Calculated properties

CeCrF₅ in C2/c / r2SCAN+U / mean atoms-in-molecules (AIM) basin volume for Ce 17.9 Å^3 / mean atoms-in-molecules (AIM) basin volume for Cr 11.3 Å^3 / mean atoms-in-molecules (AIM) basin volume for F 16.9 Å^3
SrYCuSi₃ in Fmmm / r²SCAN / Sr 4d partial density of states at the Fermi level per eV per Sr atom 0.59 / Y 4d partial density of states at the Fermi level per eV per Y atom 0.90 / Cu 3d partial density of states at the Fermi level per eV per Cu atom 0.073 / Si 3p partial density of states at the Fermi level per eV per Si atom 0.16
SrRhAl2 in Cmcm / r²SCAN / mean net atomic charge of Sr from Bader analysis 1.33 e / mean net atomic charge of Rh from Bader analysis -3.52 e / mean net atomic charge of Al from Bader analysis 1.09 e
Ba3Cr2NbO9 in P-3m1 / r2SCAN+U / number of 5p electrons per barium atom in filled states 5.9 / mean energy of the filled barium 5p states measured from the Fermi level -10.74 eV / number of 3d electrons per chromium atom in filled states 4.0 / mean energy of the filled chromium 3d states measured from the Fermi level -2.92 eV / number of 4d electrons per niobium atom in filled states 2.7 / mean energy of the filled niobium 4d states measured from the Fermi level -4.30 eV